DFT results

With r2SCAN meta-GGA, we obtain for Ga on Zn's site in ZnTe (F-43m) (charge +1) an interatomic separation r(Ga-Te) for the 4 Te atoms closest to Ga of 2.65 Å and a Ga–Te bond-stretching force constant (4 nearest Te neighbours) of 4.5 eV/Å².